DFT results

NbV2 (space group Fd-3m), (211) surface / DFT-r2SCAN / work function φ: 3.97 eV
Gd2Ge2O7 (space group P1) / DFT-r2SCAN / formation energy per atom: -2.77 eV per atom
hafnon (HfSiO4) / DFT-HSE06 / theoretical E_g: 7.24 eV [measured: HfSiO4 (amorphous): band gap 6.0 eV]
Bi17In6SbO36 (space group P1) / r2SCANh / theoretical band gap including spin-orbit coupling: 3.04 eV / ρ: 8.28 g/cc / E_compound − E_competing phases: 76 meV/atom
Sc5Ga2Sb (space group Cmcm), (100) surface / r2SCAN+rVV10 / specific surface energy: 1.44 J/m^2
ZnSnC8O8N12H20Cl4 (space group P1), nonmagnetic calculation / HSE06+D3 / theoretical E_g: 4.74 eV
Gd4Mo4O11 (space group Pbam) / r2SCAN+U / ρ: 7.65 g/cc / E_compound − E_competing phases: 112 meV/atom
Na4CuO3 (space group Cc), (11-1) facet / DFT-r2SCAN (remark: perhaps lowered by a distortion) / specific surface energy: 0.62 J/m^2
ZrSiTe (space group P4/nmm), (001) facet / DFT-r2SCAN / work function φ: 4.86 eV
Nd2CuSnO6 (space group P21/m) / DFT-r2SCAN (remark: the crystal is unstable) / O2 release energy: 1.99 eV per molecule
Ca2GdO3 (space group P-3m1), (10-11) facet / r2SCAN+rVV10 / specific surface energy: 1.09 J/m^2
PbMgCdO4 (space group P4122), (001) facet, on: cation / DFT-r2SCAN / adsorption energy of H2O at a cation site: -1.21 eV / adsorption energy of NH3 at a cation site: -1.18 eV / H2O adsorption energy minus NH3 adsorption energy on a metal/metalloid cation: -0.03 eV